DFT results

interstitial oxygen near the interface between amorphous HfO2 and the underlying amorphous In3GaZn2O8 (d = 0.3 Å from interface 2 (a-In3GaZn2O8 side), Hf_1In_1O_1 neighbour shell at q = 0, Hf_2In_1 at q = -2) was studied in HISS (remark: one site in one model; one charge is only metastable; the glass itself may hold the carrier; not converged with the cell's size; its depth differs with its charge; the same calculation in HSE06 missed its lab check), where its Fermi level above the amorphous In3GaZn2O8 VBM at which charge states 0 and -1 have equal formation energy equals 3.40 eV.